Ti in fcc Cu (at the Σ5 (001) twist GB), substitutional at Cu site, 3.13 solute atoms/nm² / r2SCAN + Landauer transport (remark: this method missed its lab check on pure metals' clean boundaries; what a magnetic solute adds depends strongly on the functional; the functionals differ on the solute's moment; may not be converged) / Δγ_GB (specific resistance change from the clean GB): 0.534 fΩ m² / specific resistance (resistance × area): 0.692 fΩ m² / mean electron reflection probability: 43.4 % / area-normalized Landauer conductance: 0.6262 ×10¹⁵ S/m²
gaseous Zr(OiPr)4, name: tetraisopropoxozirconium / binary-encounter-Bethe (BEB) theory on G0W0 levels//ωB97X-D3(BJ) (remark: not checked against measurements) / total electron ionization (EI) cross-section maximum: 47.6 Å² / incident electron energy at maximum ionization cross section: 77 eV
purple gold (Fm-3m), P bound to the Al vacancy, P coordinated by 4 Au and 6 Al / PBEsol on rescaled r2SCAN geometries (remark: not checked against measurements; the lowest interstitial has a host atom off its site, which may take a high barrier to reach; in the undisturbed crystal it would dissolve less, bind to vacancies more strongly and perhaps move faster) / interstitial P–vacancy binding energy without zero-point correction (positive = attractive): 2.31 eV / energy released when the vacancy captures an interstitial P atom (positive if exothermic, with r²SCAN zero-point correction): 2.30 eV
amorphous gallium-zinc oxide (5:1 Ga:Zn), Ga atom (bonded to 5 O at 1.85 to 2.05 Å), pristine, quenched model 6 / r2SCAN with semicore states (remark: such values missed their lab check; a learned potential made the glass) / nuclear quadrupole coupling constant C_Q of ⁷¹Ga: -15.7 MHz
SiI3CH3* → CH3* + SiI3* on Si/Ti-terminated Ti5Si3(0001) / rev-vdW-DF2 (remark: not checked against measurements; the program warned about an electronic state) / reaction energy at infinite separation of the adsorbed species: -2.53 eV
Zr(NEtMe)4 adsorbed on Ge(100)-(2×1), with one H on each dimer atom, coverage 0.39 per nm², intact / r2SCAN+rVV10 / q_ads (Bader, net): 0.00 e / vacuum-level change caused by the adsorbate: -0.20 eV
a-InGaZnO (In:Ga:Zn = 5:1:6), In atom (bonded to 6 O; 3.85 Å from the defect) at interstitial H (charge -1; as H on metal; nearest metals Zn at 1.6 Å, Zn at 1.9 Å, In at 2.0 Å, Zn at 2.2 Å and In at 3.4 Å) / LAK on r2SCAN geometries (remark: such values missed their lab check, which had only other elements; a learned potential made the glass; usually not the lowest form at this charge) / QCC C_Q for In-115: 154 MHz
α-aluminium oxide, C-F pair (CAl–FO), charge +3, C1 symmetry, local vibrational mode: the highest of 3 / PBEsol at r2SCAN's lattice (remark: its lab check passed, but had no case like this) / mode frequency (harmonic): 1393 cm⁻¹
C2H6* → 2 CH3* on Al-terminated NiAl(100) / harmonic transition-state theory on RPBE//rev-vdW-DF2 / 200 °C forward rate constant, log10(k/s⁻¹): -9.3 / 300 °C forward rate constant, log10(k/s⁻¹): -5.4 / 400 °C forward rate constant, log10(k/s⁻¹): -2.7 / base-10 logarithm of the per-site reverse rate constant in s⁻¹ at 300 °C and unit coverages: -12.7 / log10 of the reactive sticking coefficient at 300 °C: -19.8
tantalum disilicide (P6_222), freestanding 1-nm-diameter nanowire oriented along the [0001] direction, wire stoichiometry Ta12Si24, 36 atoms in the 1D unit cell, temperature 300 K, axial current flow / PBEsol + non-self-consistent spin-orbit coupling on rescaled r2SCAN geometries (remark: not checked against measurements; partly reconstructed from the ideal cut) / ballistic conductance at E − E_F = -0.2 eV: 2.27 G₀ / ballistic conductance at E − E_F = -0.1 eV: 2.32 G₀ / ballistic conductance at E − E_F = +0.1 eV: 2.27 G₀ / ballistic conductance at E − E_F = +0.2 eV: 3.02 G₀
ordered Hf0.5Zr0.5O2 (Pc), F-Ga pair (FO–GaHf), polar orthorhombic phase, Hf and Zr in alternate (001) planes, charge -1, spin 1/2, on the O site with 2 Hf and 1 Zr at a mean 2.11 Å, about C1 symmetry, nucleus: O with 1 Ga at 2.00 Å and 2 Zr at 2.01 to 2.12 Å, 2.0 Å from the atom with the most spin / PBEsol on HSE06 geometries (remark: this charge is never the stable one) / ¹⁷O isotropic hyperfine coupling constant: -47.6 MHz / ¹⁷O anisotropic HFCC A_aniso (A∥ = A_iso + 2A_aniso): -5.75 MHz / ¹⁷O quadrupole coupling constant: -2.48 MHz / Voronoi spin population of the atom: 0.046 electrons
MgO(100), clean surface, band of the antisymmetric C-H stretch of CH3 bonded to Mg and Si (mixed with the antisymmetric C-H stretch of CH3 bonded to Si; 2 modes per cell) at the reacting site after the step SiMe3(NMe2) → SiMe3* + NMe2*, A_cell = 1.4 nm² / HSE06-D3(BJ) (remark: such values missed their lab check in r2SCAN+rVV10; the product may have lower forms) / intensity-weighted harmonic frequency ΣI_iω_i/ΣI_i: 3107 cm⁻¹